## Rh5CoTa6 (Immm, #71)
DFT-r2SCAN results
volume: 15 Å3/atom

## VLi4O4F (Cc, #9)
DFT-r2SCAN results
volume: 11 Å3/atom

## IrCrPdO6 (P-31c, #163)
DFT-r2SCAN results
volume: 10 Å3/atom

## Bi3Au2 (C2/c, #15)
r2SCAN+rVV10 results
volume: 28 Å3/atom